| crystal | space group | theory | theoretical band gap with spin-orbit coupling [eV] |
|---|---|---|---|
| rhombohedral Ba6Os2ON6 | No. 148 | r2SCAN | 0.00 |
| trigonal Sb3Te2S | No. 164 | r2SCAN+rVV10 | 0.07 |